Calculated properties

formula; symmetry; case; method; remark; result
α-Ti; -; sheared by +6.75% between the [0001] and [112̄0] axes; rSCAN; doubtful: the average over energy may be far from the value at the Fermi level itself, and can even change the other way; mean density of states in a window of roughly ±0.2 eV centred on E_F 1.014 states/eV per atom
CaScIn₆; P4/mmm, #123; -; PBEsol; -; E_f -0.36 eV per atom
InMn₂Rh₃; P4/mmm, #123; -; LAK; -; "mean density of states in a window of roughly ±0.2 eV centred on E_F 0.612 states/eV per atom; degree of spin polarisation around E_F 51.18 %; maximum site-projected spin moment 3.897 μ_B"
C17H22B10; P-1; at 0.5 GPa; LDA; doubtful; reciprocal of the direction-averaged inverse hole effective mass 4.349 m_0